First-principles data

- thermal ALD of Rh on Rh(111) from Rh(C2H4)2(acac), then Si2H6, doses: 10 Pa for 2 s then 100 Pa for 10 s, with 5 s purges, acac: acetylacetonate: a mean-field microkinetic model on rev-vdW-DF2 (worse than guessing on published processes) (remark: this model missed its lab check; the model has no sink for the precursor's carbon, so any that stays limits growth; saturation is unsure, as dense layers rebuild the surface; no growth of Rh, with solid Rh3Si4 favoured; that may be false, as this functional puts deposition too far uphill) net growth per cycle (GPC) of Rh at 100 °C 0.00 atoms/nm²